DFT results

With r2SCAN, we obtain for a Zn atom (bonded to 4 O; 3.40 Å from the defect) at an O vacancy holding two H (charge +2; as one H on metal and a hydroxyl; the missing O was bonded to 3 In and 1 Zn; nearest metals In at 1.8 Å, Zn at 2.0 Å, In at 2.4 Å, In at 2.6 Å and Ga at 3.5 Å) in a-InGaZnO4 (remark: not checked against measurements; a learned potential made the glass; includes a lasting rearrangement of the glass; without the cell's charged background, about 0.2 eV higher per unit of positive charge; with the core hole its sign may differ) a Zn 1s BE shift (initial state only) vs. mean Zn BE of the defect-free film of 0.11 eV and an initial-state contribution to the Zn 1s binding energy shift, referenced to the same atom with no defect present of -0.09 eV.